Computed values

According to SevenNet-l3i5 (machine-learned potential), K<sub>2</sub>BaCdBiSb in I2<sub>1</sub>2<sub>1</sub>2<sub>1</sub>, no. 24 has a softest optical mode frequency at q = 0 (negative if unstable) of 13.45 cm-1.
At the PET-OMat-S (machine-learned potential) level, TiGaSi in Cmcm (at 3 GPa) shows a softest optical mode frequency at q = 0 (negative if unstable) of 102.9 cm-1.
According to HSE06 hybrid DFT, orthorhombic NiGe in Pnma has a softest optical mode frequency at q = 0 (negative if unstable) of 107.9 cm-1.
According to r2SCAN meta-GGA, AgGa<sub>2</sub>AsS<sub>2</sub> in I-4m2, no. 119 (at 1 GPa) has a softest optical mode frequency at q = 0 (negative if unstable) of 42.16 cm-1.
According to r2SCAN meta-GGA, Sn<sub>7</sub>Se<sub>2</sub>Te<sub>5</sub> in C2/m, no. 12 (+4.5% shear strain between [100] and [010]) (remark: doubtful: differences from other cells or methods may come from unequal k-meshes, smearings or other settings) has a softest optical mode frequency at q = 0 (negative if unstable) of -64.51 cm-1.
According to r2SCAN meta-GGA, Mo<sub>3</sub>WO<sub>12</sub> in P1, no. 1 has a softest optical mode frequency at q = 0 (negative if unstable) of 67.55 cm-1, a ⟨ε<sub>∞</sub>⟩ of 5.421 and a direction-averaged n(0) of 2.328.
At the HSE06 hybrid DFT level, KTlAu<sub>4</sub>Nb<sub>2</sub>S<sub>8</sub> in Pm, no. 6 shows a softest optical mode frequency at q = 0 (negative if unstable) of -30.29 cm-1.
At the MACE-MPA-0 (machine-learned potential) level, CaHgO2 in P63/mmc shows a softest optical mode frequency at q = 0 (negative if unstable) of 21.38 cm-1.
According to GFN1-xTB (tight binding), ZrTi<sub>2</sub>Se<sub>6</sub> in R-3, no. 148 (+4.5% biaxial strain in the (0001) plane, other dimensions held) (remark: doubtful: it relaxed to a cell whose proportions differ from the given one's by over 8%) has a softest optical mode frequency at q = 0 (negative if unstable) of 72.31 cm-1.
According to r2SCAN meta-GGA, LiNi<sub>2</sub>P<sub>2</sub> in I4/mmm, no. 139 (+3% biaxial strain in the (001) plane) has a softest optical mode frequency at q = 0 (negative if unstable) of 135.8 cm-1.
According to r2SCAN meta-GGA, CaB<sub>2</sub>HfO<sub>6</sub> in R-3c, no. 167 (-1.2% biaxial strain in the (0001) plane) has a softest optical mode frequency at q = 0 (negative if unstable) of 49.87 cm-1, a ⟨ε<sub>∞</sub>⟩ of 3.179, a direction-averaged n(0) of 1.783 and an extraordinary minus ordinary refractive index of -0.106.
At the MACE-MPA-0 (machine-learned potential) level, Sn<sub>6</sub>SiO<sub>8</sub> in F-43m, no. 216 shows a softest optical mode frequency at q = 0 (negative if unstable) of -46.63 cm-1.
According to DFT (PBEsol), BaPd<sub>2</sub>Al in P6<sub>3</sub>/mmc, no. 194 has a softest optical mode frequency at q = 0 (negative if unstable) of 30.80 cm-1, a phonon-limited basal-plane resistivity at 300 K of 17.74 μΩ-cm, a phonon-limited resistivity along the c axis at 300 K of 91.15 μΩ-cm, an EPC constant λ of 0.345 and a mean free path l<sub>e</sub> of conduction electrons at 300 K of 7.171 nm.
At the HISS level, Ir<sub>4</sub>P<sub>4</sub>Te<sub>3</sub>S in R3, no. 146 (+3% biaxial strain in the (0001) plane, other dimensions held) shows a softest optical mode frequency at q = 0 (negative if unstable) of 100.9 cm-1.
At the r2SCAN meta-GGA level, herzenbergite (tin monosulfide) (-2.25% uniaxial strain along [010], other dimensions held) shows a softest optical mode frequency at q = 0 (negative if unstable) of 37.82 cm-1.
At the r2SCAN meta-GGA level, Ta5Ni in C2/m shows a softest optical mode frequency at q = 0 (negative if unstable) of 102.2 cm-1.
At the PET-MAD-S 1.6 (machine-learned potential) level, Cu4PtAl5 in P4/mmm shows a softest optical mode frequency at q = 0 (negative if unstable) of 65.84 cm-1.
According to DFT (PBEsol), Ga<sub>5</sub>PAs<sub>3</sub>Sb in Imm2, no. 44 has a softest optical mode frequency at q = 0 (negative if unstable) of 49.27 cm-1.
At the SG4 level, ε-tantalum nitride in P-62m, no. 189 shows a softest optical mode frequency at q = 0 (negative if unstable) of 148.2 cm-1.
According to DFT (PBEsol), GaPOS<sub>3</sub> in P1, no. 1 (-2.4% uniaxial strain along [001]) has a softest optical mode frequency at q = 0 (negative if unstable) of 90.93 cm-1, a ⟨ε<sub>∞</sub>⟩ of 5.075 and a direction-averaged n(0) of 2.253.
According to r2SCAN meta-GGA, PbSi3CGe3 in Amm2 (+0.75% biaxial strain in the (010) plane) has a softest optical mode frequency at q = 0 (negative if unstable) of 52.33 cm-1.
According to rVV10, LaH<sub>2</sub>I in R-3m, no. 166 (+4.5% shear strain between [11-20] and [1-100]) has a softest optical mode frequency at q = 0 (negative if unstable) of 35.53 cm-1.
According to PET-OMAD-S (machine-learned potential), HfPt<sub>2</sub>Cu in I4/mmm, no. 139 has a softest optical mode frequency at q = 0 (negative if unstable) of 114.0 cm-1.
According to r2SCAN meta-GGA, YWO<sub>4</sub> in Cmmm, no. 65 (-3% biaxial strain in the (001) plane) (remark: doubtful) has a softest optical mode frequency at q = 0 (negative if unstable) of -83.25 cm-1.
At the DFT-LDA level, Y<sub>2</sub>Cu<sub>2</sub>GeSn in P-6m2, no. 187 shows a softest optical mode frequency at q = 0 (negative if unstable) of -89.66 cm-1.
According to HSE06 hybrid DFT, YZrCu<sub>2</sub> in Fm-3m, no. 225 (remark: doubtful) has a softest optical mode frequency at q = 0 (negative if unstable) of 83.25 cm-1.
At the r2SCAN meta-GGA level, Cs2YbCl4 in I4/mmm (+1.5% biaxial strain in the (001) plane, other dimensions held) shows a softest optical mode frequency at q = 0 (negative if unstable) of 35.14 cm-1.
At the MACE-MPA-0 (machine-learned potential) level, CaCu<sub>2</sub>O<sub>3</sub> in Cmmm, no. 65 shows a softest optical mode frequency at q = 0 (negative if unstable) of 22.35 cm-1.
At the Stillinger-Weber (force field) level, wurtzite cadmium sulfide (+2.25% shear strain between [0001] and [1-100]) shows a softest optical mode frequency at q = 0 (negative if unstable) of 96.28 cm-1.
At the HSE06 hybrid DFT level, ZrRu<sub>4</sub>Ga<sub>3</sub> in P4/mmm, no. 123 shows a softest optical mode frequency at q = 0 (negative if unstable) of 124.4 cm-1.
At the SevenNet-0 (machine-learned potential) level, Ca3Zn2P4 in C2/m shows a softest optical mode frequency at q = 0 (negative if unstable) of 89.79 cm-1.
At the PET-MAD-S 1.6 (machine-learned potential) level, Li2LuBiTe4 in P2/m shows a softest optical mode frequency at q = 0 (negative if unstable) of 29.54 cm-1.